Relaxed structures from a DFT study of Si2H6 adsorbed on Si-terminated Mo3Si(110) precovered with 8.9 Si per nm²

They can include metastable forms and reference structures, such as a clean host or a free molecule. Learned potentials proposed many of the starting structures, and made any amorphous part.

A slab (H6Mo48Si38), relaxed in rev-vdW-DF2 with the first 32 atoms held:
92
Lattice="11.9807 0 0 -3.9936 11.2955 0 0 0 25" pbc="T T F"
Si 5.99 0 6
Si 9.984 1.412 6
Si 1.997 2.824 6
Si 5.99 4.236 6
Si -1.997 5.648 6
Si 1.997 7.06 6
Si 5.99 8.472 6
Si -1.997 9.884 6
Mo 0.499 0.706 6.865
Mo 3.494 0.706 6.865
Mo -0.499 3.53 6.865
Mo 8.486 3.53 6.865
Mo 4.493 6.354 6.865
Mo 7.488 6.354 6.865
Mo 0.499 9.178 6.865
Mo 3.494 9.178 6.865
Mo 7.987 0.706 7.729
Mo 5.99 2.118 7.729
Mo 3.994 3.53 7.729
Mo 1.997 4.942 7.729
Mo 0 6.354 7.729
Mo -1.997 7.766 7.729
Mo 7.987 9.178 7.729
Mo 5.99 10.589 7.729
Mo 1.498 2.118 8.594
Mo 10.483 2.118 8.594
Mo 6.489 4.942 8.594
Mo 9.485 4.942 8.594
Mo 2.496 7.766 8.594
Mo 5.491 7.766 8.594
Mo -1.498 10.589 8.594
Mo 1.498 10.589 8.594
Si 0.005 -0.001 9.44
Si 3.999 1.404 9.439
Si 3.988 5.656 9.438
Si 7.982 7.061 9.441
Si 0.002 8.48 9.431
Si 3.991 9.876 9.431
Si 7.997 2.826 9.457
Si -0.01 4.235 9.456
Mo 9.459 0.662 10.316
Mo 6.532 0.751 10.316
Mo 5.468 3.475 10.291
Mo 2.519 3.584 10.29
Mo 1.454 6.309 10.316
Mo -1.472 6.398 10.317
Mo -2.535 9.137 10.316
Mo 6.529 9.218 10.315
Mo 2.018 0.737 11.125
Mo 0.002 2.112 11.142
Mo 7.986 4.949 11.143
Mo 5.969 6.323 11.124
Mo 3.994 7.753 11.144
Mo -0.001 10.602 11.146
Mo 9.984 3.531 11.175
Mo 1.997 9.177 11.164
Mo 4.478 2.047 12.072
Mo 7.624 2.178 12.137
Mo 0.365 4.882 12.137
Mo 3.509 5.012 12.071
Mo 8.421 7.642 12.115
Mo -0.428 7.908 12.075
Mo 4.422 10.447 12.075
Mo 7.553 10.716 12.11
Si 2.085 2.949 12.739
Si 5.903 4.11 12.739
Si 6.074 0.124 12.774
Si 9.965 1.339 12.785
Si -1.977 5.727 12.788
Si 1.915 6.935 12.772
Si 6.08 8.553 12.769
Si -2.087 9.8 12.771
Si 3.324 0.438 13.646
Si 0.879 0.94 13.634
Si 7.107 6.118 13.636
Si 4.661 6.622 13.643
Si -0.469 3.062 13.685
Si 8.459 3.998 13.684
Si 3.248 8.813 13.653
Si 0.745 9.541 13.653
Si 8.046 0.691 14.299
Si -0.056 6.376 14.294
Si -2.077 7.798 14.29
Si 6.066 10.563 14.268
H 7.064 7.641 16.087
H -3.124 10.57 16.065
H 5.183 8.877 16.994
Si 6.627 8.547 17.197
H 11.14 0.422 17.346
Si 7.975 10.476 17.271
H 6.758 7.786 18.48
H -3.116 10.426 18.474

A slab (H6Mo48Si38), relaxed in rev-vdW-DF2 with the first 32 atoms held:
92
Lattice="11.9807 0 0 -3.9936 11.2955 0 0 0 25" pbc="T T F"
Si 5.99 0 6
Si 9.984 1.412 6
Si 1.997 2.824 6
Si 5.99 4.236 6
Si -1.997 5.648 6
Si 1.997 7.06 6
Si 5.99 8.472 6
Si -1.997 9.884 6
Mo 0.499 0.706 6.865
Mo 3.494 0.706 6.865
Mo -0.499 3.53 6.865
Mo 8.486 3.53 6.865
Mo 4.493 6.354 6.865
Mo 7.488 6.354 6.865
Mo 0.499 9.178 6.865
Mo 3.494 9.178 6.865
Mo 7.987 0.706 7.729
Mo 5.99 2.118 7.729
Mo 3.994 3.53 7.729
Mo 1.997 4.942 7.729
Mo 0 6.354 7.729
Mo -1.997 7.766 7.729
Mo 7.987 9.178 7.729
Mo 5.99 10.589 7.729
Mo 1.498 2.118 8.594
Mo 10.483 2.118 8.594
Mo 6.489 4.942 8.594
Mo 9.485 4.942 8.594
Mo 2.496 7.766 8.594
Mo 5.491 7.766 8.594
Mo -1.498 10.589 8.594
Mo 1.498 10.589 8.594
Si 0.005 -0.001 9.44
Si 3.999 1.403 9.439
Si 3.988 5.657 9.439
Si 7.982 7.061 9.44
Si 0.002 8.479 9.432
Si 3.992 9.876 9.432
Si 7.997 2.825 9.456
Si -0.01 4.235 9.456
Mo 9.458 0.661 10.317
Mo 6.532 0.751 10.316
Mo 5.468 3.476 10.288
Mo 2.519 3.584 10.288
Mo 1.455 6.309 10.316
Mo -1.471 6.399 10.317
Mo -2.536 9.136 10.316
Mo 6.529 9.219 10.316
Mo 2.016 0.734 11.126
Mo 0 2.11 11.14
Mo 7.988 4.95 11.14
Mo 5.971 6.326 11.126
Mo 3.995 7.754 11.146
Mo -0.001 10.601 11.146
Mo 9.984 3.53 11.176
Mo 1.997 9.178 11.166
Mo 4.475 2.048 12.069
Mo 7.624 2.18 12.132
Mo 0.363 4.88 12.132
Mo 3.512 5.012 12.069
Mo 8.422 7.642 12.113
Mo -0.427 7.907 12.078
Mo 4.42 10.449 12.078
Mo 7.552 10.713 12.113
Si 2.084 2.951 12.735
Si 5.904 4.109 12.735
Si 6.072 0.129 12.777
Si 9.965 1.334 12.79
Si -1.978 5.726 12.79
Si 1.915 6.93 12.777
Si 6.08 8.558 12.77
Si -2.087 9.797 12.77
Si 3.326 0.439 13.645
Si 0.881 0.944 13.635
Si 7.106 6.116 13.635
Si 4.661 6.621 13.645
Si -0.471 3.067 13.684
Si 8.458 3.993 13.684
Si 3.25 8.81 13.654
Si 0.744 9.545 13.654
Si 8.041 0.695 14.295
Si -0.054 6.365 14.295
Si -2.076 7.796 14.293
Si 6.07 10.559 14.293
H 5.909 3.324 15.602
H 2.067 3.742 15.604
H 4.644 1.442 16.459
H 3.334 5.627 16.453
Si 4.969 2.886 16.68
Si 3.009 4.184 16.679
H 5.663 3.027 17.996
H 2.317 4.048 17.997

A slab (H6Mo48Si38), relaxed in rev-vdW-DF2 with the first 32 atoms held:
92
Lattice="11.9807 0 0 -3.9936 11.2955 0 0 0 25" pbc="T T F"
Si 5.99 0 6
Si 9.984 1.412 6
Si 1.997 2.824 6
Si 5.99 4.236 6
Si -1.997 5.648 6
Si 1.997 7.06 6
Si 5.99 8.472 6
Si -1.997 9.884 6
Mo 0.499 0.706 6.865
Mo 3.494 0.706 6.865
Mo -0.499 3.53 6.865
Mo 8.486 3.53 6.865
Mo 4.493 6.354 6.865
Mo 7.488 6.354 6.865
Mo 0.499 9.178 6.865
Mo 3.494 9.178 6.865
Mo 7.987 0.706 7.729
Mo 5.99 2.118 7.729
Mo 3.994 3.53 7.729
Mo 1.997 4.942 7.729
Mo 0 6.354 7.729
Mo -1.997 7.766 7.729
Mo 7.987 9.178 7.729
Mo 5.99 10.589 7.729
Mo 1.498 2.118 8.594
Mo 10.483 2.118 8.594
Mo 6.489 4.942 8.594
Mo 9.485 4.942 8.594
Mo 2.496 7.766 8.594
Mo 5.491 7.766 8.594
Mo -1.498 10.589 8.594
Mo 1.498 10.589 8.594
Si 0.005 0 9.44
Si 3.999 1.403 9.44
Si 3.989 5.655 9.438
Si 7.982 7.061 9.442
Si 0.001 8.48 9.43
Si 3.992 9.877 9.432
Si 7.997 2.826 9.457
Si -0.01 4.234 9.457
Mo 9.458 0.661 10.316
Mo 6.533 0.75 10.316
Mo 5.468 3.475 10.291
Mo 2.519 3.583 10.29
Mo 1.455 6.308 10.315
Mo -1.472 6.398 10.316
Mo -2.535 9.137 10.316
Mo 6.529 9.217 10.317
Mo 2.018 0.735 11.128
Mo 0.002 2.112 11.144
Mo 7.986 4.948 11.143
Mo 5.97 6.324 11.125
Mo 3.995 7.753 11.14
Mo 0 10.601 11.147
Mo 9.984 3.531 11.177
Mo 1.998 9.177 11.159
Mo 4.479 2.047 12.073
Mo 7.623 2.177 12.137
Mo 0.365 4.884 12.136
Mo 3.51 5.012 12.071
Mo 8.421 7.643 12.116
Mo -0.427 7.91 12.073
Mo 4.424 10.448 12.082
Mo 7.555 10.715 12.108
Si 2.085 2.951 12.74
Si 5.903 4.111 12.74
Si 6.074 0.124 12.773
Si 9.964 1.335 12.784
Si -1.976 5.731 12.789
Si 1.916 6.935 12.771
Si 6.082 8.557 12.774
Si -2.086 9.801 12.771
Si 3.324 0.437 13.646
Si 0.873 0.95 13.634
Si 7.109 6.115 13.634
Si 4.657 6.626 13.641
Si 3.246 8.814 13.64
Si -0.482 3.071 13.681
Si 8.469 3.994 13.682
Si 0.759 9.534 13.651
Si 8.054 0.693 14.299
Si -0.055 6.383 14.294
Si -2.076 7.807 14.289
Si 6.086 10.571 14.286
H 7.134 7.748 15.948
H 3.859 9.571 16.465
H 3.692 7.208 16.982
Si 6.692 8.267 17.28
Si 4.356 8.49 17.375
H 7.367 9.573 17.538
H 7.128 7.286 18.323
H 3.947 8.83 18.771

A slab (H6Mo48Si38), relaxed in rev-vdW-DF2 with the first 32 atoms held:
92
Lattice="11.9807 0 0 -3.9936 11.2955 0 0 0 25" pbc="T T F"
Si 5.99 0 6
Si 9.984 1.412 6
Si 1.997 2.824 6
Si 5.99 4.236 6
Si -1.997 5.648 6
Si 1.997 7.06 6
Si 5.99 8.472 6
Si -1.997 9.884 6
Mo 0.499 0.706 6.865
Mo 3.494 0.706 6.865
Mo -0.499 3.53 6.865
Mo 8.486 3.53 6.865
Mo 4.493 6.354 6.865
Mo 7.488 6.354 6.865
Mo 0.499 9.178 6.865
Mo 3.494 9.178 6.865
Mo 7.987 0.706 7.729
Mo 5.99 2.118 7.729
Mo 3.994 3.53 7.729
Mo 1.997 4.942 7.729
Mo 0 6.354 7.729
Mo -1.997 7.766 7.729
Mo 7.987 9.178 7.729
Mo 5.99 10.589 7.729
Mo 1.498 2.118 8.594
Mo 10.483 2.118 8.594
Mo 6.489 4.942 8.594
Mo 9.485 4.942 8.594
Mo 2.496 7.766 8.594
Mo 5.491 7.766 8.594
Mo -1.498 10.589 8.594
Mo 1.498 10.589 8.594
Si 0.005 -0.001 9.439
Si 3.998 1.403 9.439
Si 3.989 5.656 9.439
Si 7.982 7.06 9.439
Si 0.002 8.479 9.431
Si 3.991 9.876 9.431
Si 7.997 2.826 9.456
Si -0.01 4.234 9.456
Mo 9.458 0.661 10.316
Mo 6.532 0.751 10.316
Mo 5.468 3.475 10.29
Mo 2.52 3.585 10.29
Mo 1.455 6.309 10.316
Mo -1.471 6.399 10.316
Mo -2.535 9.136 10.315
Mo 6.529 9.219 10.315
Mo 2.015 0.734 11.126
Mo 0 2.11 11.142
Mo 7.988 4.95 11.142
Mo 5.972 6.326 11.126
Mo 3.995 7.754 11.145
Mo -0.001 10.601 11.145
Mo 9.984 3.53 11.177
Mo 1.997 9.178 11.165
Mo 4.475 2.047 12.07
Mo 7.622 2.179 12.135
Mo 0.365 4.881 12.135
Mo 3.512 5.013 12.07
Mo 8.422 7.643 12.111
Mo -0.428 7.908 12.076
Mo 4.421 10.448 12.076
Mo 7.552 10.712 12.111
Si 2.082 2.949 12.737
Si 5.905 4.111 12.737
Si 6.072 0.127 12.775
Si 9.964 1.332 12.788
Si -1.977 5.728 12.788
Si 1.915 6.933 12.774
Si 6.082 8.559 12.771
Si -2.089 9.797 12.771
Si 3.317 0.435 13.64
Si 0.873 0.946 13.634
Si 7.114 6.114 13.634
Si 4.67 6.625 13.639
Si -0.474 3.067 13.685
Si 8.462 3.993 13.685
Si 3.247 8.812 13.652
Si 0.747 9.542 13.652
Si 8.043 0.691 14.293
Si -0.056 6.368 14.293
Si -2.078 7.796 14.292
Si 6.071 10.559 14.292
H 5.277 2.073 15.576
H 2.708 4.987 15.574
H 1.912 2.848 16.389
H 6.071 4.213 16.388
Si 5.09 3.11 16.637
Si 2.894 3.951 16.636
H 5.394 2.493 17.963
H 2.591 4.571 17.962

A slab (H6Mo48Si38), relaxed in rev-vdW-DF2 with the first 32 atoms held:
92
Lattice="11.9807 0 0 -3.9936 11.2955 0 0 0 25" pbc="T T F"
Si 5.99 0 6
Si 9.984 1.412 6
Si 1.997 2.824 6
Si 5.99 4.236 6
Si -1.997 5.648 6
Si 1.997 7.06 6
Si 5.99 8.472 6
Si -1.997 9.884 6
Mo 0.499 0.706 6.865
Mo 3.494 0.706 6.865
Mo -0.499 3.53 6.865
Mo 8.486 3.53 6.865
Mo 4.493 6.354 6.865
Mo 7.488 6.354 6.865
Mo 0.499 9.178 6.865
Mo 3.494 9.178 6.865
Mo 7.987 0.706 7.729
Mo 5.99 2.118 7.729
Mo 3.994 3.53 7.729
Mo 1.997 4.942 7.729
Mo 0 6.354 7.729
Mo -1.997 7.766 7.729
Mo 7.987 9.178 7.729
Mo 5.99 10.589 7.729
Mo 1.498 2.118 8.594
Mo 10.483 2.118 8.594
Mo 6.489 4.942 8.594
Mo 9.485 4.942 8.594
Mo 2.496 7.766 8.594
Mo 5.491 7.766 8.594
Mo -1.498 10.589 8.594
Mo 1.498 10.589 8.594
Si 4 1.404 9.438
Si 3.989 5.657 9.439
Si 7.982 7.06 9.441
Si 0.002 8.479 9.431
Si 3.992 9.876 9.431
Si -3.989 11.294 9.44
Si 7.997 2.826 9.457
Si -0.01 4.235 9.456
Mo 9.459 0.661 10.317
Mo 6.533 0.751 10.316
Mo 5.469 3.477 10.291
Mo 2.52 3.585 10.288
Mo 1.455 6.309 10.316
Mo -1.471 6.398 10.317
Mo -2.535 9.137 10.317
Mo 6.528 9.218 10.315
Mo 2.017 0.736 11.12
Mo 0.001 2.112 11.137
Mo 7.986 4.948 11.144
Mo 5.97 6.325 11.129
Mo 3.994 7.754 11.146
Mo -0.001 10.602 11.145
Mo 9.984 3.53 11.177
Mo 1.996 9.178 11.164
Mo 4.478 2.048 12.071
Mo 7.623 2.176 12.137
Mo 0.364 4.882 12.137
Mo 3.509 5.013 12.07
Mo 8.421 7.643 12.111
Mo -0.429 7.909 12.076
Mo 4.423 10.446 12.076
Mo 7.554 10.712 12.112
Si 2.084 2.952 12.735
Si 5.902 4.109 12.742
Si 6.073 0.124 12.773
Si 9.965 1.33 12.788
Si -1.976 5.731 12.789
Si 1.913 6.934 12.774
Si 6.081 8.555 12.773
Si -2.087 9.801 12.775
Si 3.323 0.44 13.64
Si 0.873 0.95 13.618
Si 7.114 6.111 13.633
Si 4.663 6.62 13.645
Si -0.481 3.067 13.68
Si 8.473 3.989 13.681
Si 3.244 8.815 13.651
Si 0.746 9.541 13.652
Si 8.049 0.68 14.295
Si -0.059 6.373 14.296
Si -2.08 7.803 14.294
Si 6.079 10.552 14.29
H 2.654 3.136 15.77
H -3.324 11.151 16.367
H 0.512 3.396 16.88
Si 1.871 2.782 16.994
H -0.984 11.087 17.002
Si 1.697 0.453 17.278
H 2.564 3.372 18.179
H 1.298 0.158 18.688
